DFT results

Within r²SCAN+U, wurtzite MnO in P63mc is found to have a Mn-projected mean phonon frequency of 188 cm-1 and an O-projected mean phonon frequency of 401 cm-1.
Within r²SCAN + spin-orbit coupling, p-type transport in Ga2ZnTe3Se in P1 is found to have a thermopower S with 1e+18 carriers/cm³ at 600 K of 543 uV/K, a thermopower S with 1e+19 carriers/cm³ at 600 K of 350 uV/K, a thermopower S with 1e+20 carriers/cm³ at 600 K of 188 uV/K and a thermopower S with 1e+21 carriers/cm³ at 600 K of 80 uV/K.
Within r²SCAN + spin-orbit coupling, conduction electrons in SnHfSrBaO6 in F-43m is found to have a thermopower S with 1e+18 carriers/cm³ at 300 K of -365 uV/K, a thermopower S with 1e+19 carriers/cm³ at 300 K of -178 uV/K and a thermopower S with 1e+20 carriers/cm³ at 300 K of -52 uV/K.
Within r²SCAN, MgNaAs in P4/nmm is found to have a Mg–As nearest-neighbor distance of 2.68 Å and a Na–As nearest-neighbor distance of 2.96 Å.
Within HSE06 + spin-orbit coupling, conduction electrons in NbLi2O3 in C2/m is found to have a peak thermoelectric power factor per relaxation time at 300 K of 11 ×10¹⁰ W/(m K² s), a peak thermoelectric power factor per relaxation time at 600 K of 22 ×10¹⁰ W/(m K² s) and a peak thermoelectric power factor per relaxation time at 900 K of 28 ×10¹⁰ W/(m K² s).
Within r²SCAN + spin-orbit coupling, CdGeN2 in I-42d (remark: The undoped crystal's own electrons and holes change the coefficient by 10 μV/K or more up to 10¹⁸ per cm³ at 900 K, and the second set's often at heavier doping and lower temperature too. Those values hang on the gap, and on giving electrons and holes the same relaxation time. r2SCAN usually makes a gap too narrow. HSE06 gives these bands a gap of 2.03 eV) is found to have an intrinsic thermopower at 900 K with a scattering rate proportional to the density of states of -608 uV/K.
Ga2InAg3Se6 in I-4 was studied in r²SCAN+rVV10, where its square root of the c-axis mean-square displacement (MSD) of Ag at 298 K equals 0.198 Å, its √⟨u_⊥c²⟩ of Ag at 298 K equals 0.200 Å, its square root of the c-axis mean-square displacement (MSD) of In at 298 K equals 0.130 Å, its √⟨u_⊥c²⟩ of In at 298 K equals 0.134 Å, its square root of the c-axis mean-square displacement (MSD) of Ga at 298 K equals 0.123 Å and its √⟨u_⊥c²⟩ of Ga at 298 K equals 0.122 Å.
Within r²SCAN+rVV10, Pr2BC in C2/m (remark: In frozen waves, with the same functional and other k-points, the mode nearest to the one at 300 cm⁻¹ lies at 313, so that frequency is doubtful) is found to have a dω_max/dP of 8.2 cm-1/GPa, a mode gamma of the highest-energy phonon of 0.32, a minimum of −∂ln ω_i/∂ln V over modes with ω_i ≥ 50 cm-1 of 0.27 and an elastic bulk modulus of 45 GPa.